Simulation summary

- 4H-SiC in P63mc, Ni on Si's site, 4H polytype, charge -1, spin 3/2, on the hexagonal site of Si, about C3v symmetry, nucleus: C with 4 Si at 1.88 to 1.89 Å, 4.75 Å from the atom with the most spin, mean of 3 alike: r2SCAN on HSE06 geometries (remark: in a test radical the isotropic part was over 25% off the all-electron value) isotropic ¹³C hyperfine coupling constant 4.14 MHz, axial component b of the carbon-13 hyperfine tensor (A∥ = a + 2b) 0.80 MHz